[PBEsol] CoNiCuAl3 (Pm): magnetic moment = 0.06 μB/atom
[LDA] rock-salt magnesium oxide, +3% biaxial strain in the (111) plane, other dimensions held: mean electronic relative permittivity = 3.261, long-wavelength refractive index (mean over directions) = 1.806, birefringence (extraordinary less ordinary index) = -0.013 [experimental value: unstrained MgO (Fm-3m): refractive index = 1.736 (mean index); unstrained MgO (rocksalt, Fm-3m): electronic permittivity = 2.94]
[HSE06] zinc-blende gallium arsenide, +1.5% uniaxial strain along [110]: theoretical band gap = 0.89 eV [experimental value: unstrained GaAs (zincblende, F-43m): band gap = 1.4 eV]
[PBE+D3(BJ)] AlB7N8 (Fmm2), at 2 GPa: theoretical smallest direct gap = 3.564 eV
[PBEsol] ScGaAl2N4 (P3m1): volume = 11.6 Å³/atom
[LDA] Pt5NiGe2Si2 (Cm), -2% biaxial strain in the (001) plane: theoretical band gap = 0.00 eV
[PBE] ScCu2InO4 (C2/m): theoretical smallest direct gap = 1.286 eV
[SCAN] WMoO6 (Cmcm), Cmcm order with 100% unlike pairs (remark: doubtful: it includes the strain energy of another functional's geometry): formation energy = -2.17 eV/atom